Simulation summary

Within r2SCAN on HSE06 geometries, N at the O position in monoclinic ZrO2 (P2_1/c, No. 14) (charge 0, spin 1/2, on the O site with 3 Zr at a mean 2.09 Å, about C1 symmetry, nucleus: Zr with 6 O at 2.05 to 2.27 Å and 1 N at 2.12 Å, 2.12 Å from the atom with the most spin) (remark: this charge is never the stable one; the isotropic part is numerically unsure by about 3 MHz; the isotropic part lacks core polarization; in a test radical the isotropic part was over 25% off the all-electron value) is found to have an isotropic ⁹¹Zr hyperfine coupling a of 14.8 MHz.